DFT-PBEsol run on clinopyroxene CaZnGe₂O₆ (C2/c, monoclinic), Ga-on-Ge substitution (Ga_Ge), substitution level 1/8 finished: total magnetic moment per cell = 1 μB, largest single-site spin moment (m_max) = 0.197 μB
HSEsol run on eta-carbide-type Ti₄Cu₂O, In-on-Cu substitution (In_Cu), substitution level 1/8 finished: total magnetic moment per cell = 6.507 μB, largest single-site spin moment (m_max) = 0.580 μB
DFT (r2SCAN) run on 3R-CuInO₂, Nb-on-In substitution (Nb_In), with 25% niobium (remark: doubtful: the moment doesn't fit the electron count, so bands are partly filled on this k-mesh) finished: total magnetic moment per cell = 1.664 μB, largest single-site spin moment (m_max) = 1.176 μB
r²SCAN+D3(BJ) run on LiYB4H16 (P-42m), neutral H vacancy (site 1 of 3), 44-atom cell finished: total magnetic moment per cell = 1 μB, largest single-site spin moment (m_max) = 0.313 μB
DFT-PBEsol run on GaAl₆P₃As₄ (Imm2, orthorhombic), neutral Ga on the As site (Ga_As) (site 4 of 4), 28-atom simulation cell (remark: doubtful: the moment doesn't fit the electron count, so bands are partly filled on this k-mesh) finished: total magnetic moment per cell = 1 μB, largest single-site spin moment (m_max) = 0.172 μB
rVV10 run on orthorhombic SiSe2 (Ibam), Cd substituting for Si, 1 in 12 (remark: doubtful: the moment doesn't fit the electron count, so bands are partly filled on this k-mesh) finished: total magnetic moment per cell = 1.744 μB, largest single-site spin moment (m_max) = 0.152 μB
TASK run on Ga2Al5N7 (Imm2), C substituting for N (site 2 of 4), 7.14% C finished: total magnetic moment per cell = 1 μB, largest single-site spin moment (m_max) = 0.366 μB
DFT (LDA) run on ordered In₀.₅Ga₀.₅P (P3m1, trigonal), neutral P vacancy (V_P) (next to 3 Ga and 1 In), 36-atom simulation cell (remark: doubtful) finished: total magnetic moment per cell = 0.240 μB, largest single-site spin moment (m_max) = 0.042 μB
DFT (r2SCAN) run on BiSb₃S₃Te₃, Sn-on-Bi substitution (Sn_Bi) in a sheet, substitution level 1/4 finished: total magnetic moment per cell = 1 μB, largest single-site spin moment (m_max) = 0.150 μB
DFT (LDA) run on La₂CN₃Cl (Cmmm, orthorhombic), neutral La vacancy (V_La) (6-fold site), 28-atom simulation cell finished: total magnetic moment per cell = 1 μB, largest single-site spin moment (m_max) = 0.365 μB
DFT (r2SCAN) run on K3TaSe2Po2 (Fmm2), I substituting for Po, 1 in 8 finished: total magnetic moment per cell = 1 μB, largest single-site spin moment (m_max) = 0.547 μB
DFT (LDA) run on Cd₂OS (P3m1, trigonal), neutral Cd vacancy (V_Cd) (next to 3 O and 1 S), 36-atom simulation cell (remark: doubtful) finished: total magnetic moment per cell = 0.002 μB
DFT (r2SCAN) run on geikielite (MgTiO3) (R-3), Cu substituting for Ti, 25% Cu finished: total magnetic moment per cell = 1 μB, largest single-site spin moment (m_max) = 0.561 μB
r²SCAN+rVV10 run on Fr3FeF6 (Fm-3m), Zn substituting for Fe, 1 in 4 (remark: doubtful: the moment doesn't fit the electron count, so bands are partly filled on this k-mesh) finished: total magnetic moment per cell = 14.76 μB, largest single-site spin moment (m_max) = 4.019 μB
r²SCAN+rVV10 run on Y₂OS₂ (P2₁/c, monoclinic), I-on-S substitution (I_S) (5-fold site), substitution level 1/16 finished: total magnetic moment per cell = 0.999 μB, largest single-site spin moment (m_max) = 0.049 μB
N12 run on Pb3O4 (Pbam), Br substituting for Pb (site 2 of 2), 1 in 12 finished: total magnetic moment per cell = 0.950 μB, largest single-site spin moment (m_max) = 0.154 μB
DFT-PBEsol run on beta-Y2Si2O7 (C2/m), Ag substituting for Si, 1 in 6 finished: total magnetic moment per cell = 1 μB, largest single-site spin moment (m_max) = 0.227 μB
DFT-PBEsol run on GaAl5P5As (P3m1), Zn substituting for Al (site 4 of 5), 1 in 20 (remark: doubtful) finished: total magnetic moment per cell = 0.323 μB, largest single-site spin moment (m_max) = 0.026 μB
TPSSh run on ordered In₀.₆Ga₀.₄N (R3m, rhombohedral), neutral In vacancy (V_In) (site 1 of 3), 30-atom simulation cell finished: total magnetic moment per cell = 3 μB, largest single-site spin moment (m_max) = 0.572 μB
mBJ run on monoclinic HfO₂, Cd-on-Hf substitution (Cd_Hf), with 25% cadmium finished: total magnetic moment per cell = 2 μB, largest single-site spin moment (m_max) = 0.698 μB
DFT (LDA) run on CdAt₃ (C2, monoclinic), Te-on-At substitution (Te_At) (site 1 of 4), substitution level 1/24 finished: total magnetic moment per cell = 1 μB, largest single-site spin moment (m_max) = 0.725 μB
LAK run on Na₂WO₄ (I4₁/amd, tetragonal), Ta-on-W substitution (Ta_W), substitution level 1/4 finished: total magnetic moment per cell = 1 μB, largest single-site spin moment (m_max) = 0.211 μB
DFT (r2SCAN) run on β-MgMoO₄ (C2/m, monoclinic), Na-on-Mg substitution (Na_Mg) (site 1 of 2), substitution level 1/8 finished: total magnetic moment per cell = 1 μB, largest single-site spin moment (m_max) = 0.383 μB
DFT-PBEsol run on α-BiFeO₃, Co-on-Fe substitution (Co_Fe), substitution level 1/6 finished: total magnetic moment per cell = 0.997 μB, largest single-site spin moment (m_max) = 3.601 μB